compound, symmetry, method, result
C3 N3 Sn2 Zr8, P-3m1, r2SCAN meta-GGA, bulk modulus B_0 181 GPa
Br6 Cl1 S1 Ti3, P3m1, r2SCAN+U+rVV10, DOS effective mass m_d* of the conduction band 6.9 mₑ; N_C (300 K) 4.6e+20 cm⁻³; spacing of the two lowest conduction bands in the spin channel of the CBM 0.09 eV; effective hole mass 17 mₑ; hole DOS effective mass 14 mₑ; effective DOS N_v (T = 300 K) 1.4e+21 cm⁻³
Ag1 Al4 La1, C2/m, r2SCAN meta-GGA, average Bader volume per La atom 23.8 Å^3; average Bader volume per Ag atom 28.1 Å^3; average Bader volume per Al atom 17.7 Å^3
Ra2ThO4, Pbam, HSE06 hybrid DFT, theoretical E_gap 4.1 eV
Al3 Ga2 O8, C2/m, r2SCAN meta-GGA, average Bader volume per Ga atom 8.4 Å^3; average Bader volume per Al atom 3.1 Å^3; average Bader volume per O atom 12.5 Å^3
Bi2 H1 Li1 Sr3, Pnma, r2SCAN+rVV10, main component V_zz of the EFG tensor at Li 0.096 ×10²¹ V/m²; quadrupole asymmetry parameter for lithium 0.43; unsigned quadrupole coupling constant (QCC) of Li 0.093 MHz; Li NQR frequency ν_NQR (highest line) 0.048 MHz; main component V_zz of the EFG tensor at H -0.031 ×10²¹ V/m²; quadrupole asymmetry parameter for hydrogen 0.19
Ba3 In1 P3, Pnma, r2SCAN+rVV10 shifted to the HSE06 gap, refractive index at 589 nm for light polarized along a 3.48; refractive index along the b axis at 589 nm 3.29; refractive index along the c axis at 589 nm 3.48
BaMg10Au2, Fmmm, r2SCAN meta-GGA, ρλ along the worst axis 22.5 ×10⁻¹⁶ Ω m²